First-principles data

* Sn$_{3}$GeS$_{2}$Se$_{6}$ [No. 164], under biaxial strain of -0.8% in the (0001) plane: PBE+D3(BJ) lattice constant a 3.712 angstrom, lattice parameter c 23.89 angstrom, calculated density 5.631 g cm⁻³, average nearest-neighbor distance 2.648 angstrom, minimum first-shell distance around Se 2.605 angstrom, longest Se–X distance (X = first-shell neighbor) 2.698 angstrom
* Hf$_{2}$RuNiSi$_{2}$ [No. 166]: PBEsol average volume per atom 17 A^3/atom